Calculated properties

rVV10 predicts that Nb2WSe6 [C2/m] has an E_f of -0.62 eV/atom.
r²SCAN predicts that RuCu3Al6 intermetallic [No. 156] has an E_f of -0.37 eV/atom.
SevenNet-0 (machine-learned potential) predicts that LuGaB2O6 [No. 148] has an E_f of -2.68 eV/atom.
revTPSS gives vanadium monoxide [No. 166] (started as R-3m) an E_f of -1.70 eV/atom. Measurements on VO (cubic, Fm-3m) find a formation enthalpy of -432 kJ/mol.
rVV10 predicts that BaAsTe2F [No. 12] has an E_f of -1.53 eV/atom.
WC gives CsKMgPb [P21/m] an E_f of -0.22 eV/atom.
PBEsol gives the chromium platinum nitride Cr3PtN [No. 115] an E_f of -0.44 eV/atom.
MACE-MPA-0 (machine-learned potential) predicts that NiCo2Ir2ZnGa2 [P4mm] has an E_f of -0.18 eV/atom.
HSE06 predicts that Fe2CoNi4 intermetallic [No. 44] (remark: doubtful: it includes the strain energy of another functional's geometry) has an E_f of -0.09 eV/atom.
HSE06+D3(BJ) predicts that Ge3TeSSe4 [No. 156] (remark: doubtful: it includes the strain energy of another functional's geometry) has an E_f of -0.14 eV/atom.
PBEsol gives Nb3AlN [Cmcm] an E_f of -0.75 eV/atom.
PBEsol gives Ti4Mo3 intermetallic [No. 12] an E_f of -0.12 eV/atom.